Simulation summary

| Formula | Space group | Case | Method | Compressive true stress σ_true at 0.8% compressive strain [GPa] | Compressive true stress σ_true at 2% compressive strain [GPa] | Compressive true stress σ_true at 4% compressive strain [GPa] | Compressive true stress σ_true at 6% compressive strain [GPa] | Compressive true stress σ_true at 8% compressive strain [GPa] | Compressive true stress σ_true at 10% compressive strain [GPa] |
|---|---|---|---|---|---|---|---|---|---|
| NbAl3 | I4/mmm, no. 139 | D0₂₂, [100] uniaxial compression, all other stress components zero | PBEsol | 1.72 | 4.34 | 8.75 | 13.1 | 17.2 | 20.5 |